First-principles data

crystal & space group & system & method & remark & result \\
\hline
VNICl$_3$ & - & S on the Cl site (site 3 of 3) in a sheet, 8.33% S & r2SCAN & - & thickness t measured between outermost atomic centres 5.798 angstrom; mean distance between the dopant and the closest atom 2.138 angstrom; change in the in-plane area per atom -0.016 % \\
AuAg4In & C2/m & - & r²SCAN+SOC & - & near-Fermi-level density of states (DOS, window half-width ≈ 0.2 eV) 0.291 states/eV per atom \\
γ-Nb4N3 & I4/mmm & Pb substituting for Nb (5-fold site), 1 in 20 & HSE06 & - & near-Fermi-level density of states (DOS, window half-width ≈ 0.4 eV) 0.303 states/eV per atom \\
Hf3Sn5B4N4 & Cm & - & MS0 & doubtful: it includes the strain energy of another functional's geometry & mixing enthalpy with respect to Cmcm Hf$_2$BN and Cmcm Sn$_2$BN 36.75 meV per atom \\